Computed values

formula, system, functional, remark, barrier height from the adsorbed reactant to the transition state [eV]
the reaction Ru(chd)(CO)3* → Ru(chd)(CO)2* + CO* on Ru(0001) precovered with 7.5 NH per nm², "1.59 nm² cell, chd: 1,3-cyclohexadiene", RPBE//rev-vdW-DF2, "the reactant is unbound in this method, so this means little; the top lies below the separated reactants or products", -0.03